{"compound": "NiCoMn2", "space_group": "No. 10", "system": "biaxial ε_∥ = +1.2%, (001) plane", "method": "DFT (PBEsol)", "density of states within about 0.2 eV of the Fermi energy [states/eV per atom]": 1.690, "Fermi velocity averaged over the Fermi surface [10⁵ m/s]": 2.486, "strain energy E_s [meV atom⁻¹]": 5.892, "mean in-plane stress (negative in compression) [GPa]": 7.408}
{"compound": "BiTe", "space_group": "No. 225", "method": "RPBE", "density of states within about 0.2 eV of the Fermi energy [states/eV per atom]": 0.859, "Fermi velocity averaged over the Fermi surface [10⁵ m/s]": 11.21}